Computed values

r²SCAN+rVV10 predicts that Li$_2$CoBr$_2$Cl$_2$ (space group Cmmm, #65) has a maximum atomic magnetic moment μ$_{max}$ of 2.58 μB, a saturation magnetization of 0.00 T and an energy of the lowest non-ferromagnetic order relative to the ferromagnetic state of -6 meV per magnetic atom. PBE gives MnFeGe (space group P4/nmm, #129) a maximum atomic magnetic moment μ$_{max}$ of 2.79 μB, a saturation magnetization of 1.42 T, a magnitude of the spin polarization at the Fermi level of 74 % and an energy of the lowest non-ferromagnetic order relative to the ferromagnetic state of 78 meV per magnetic atom.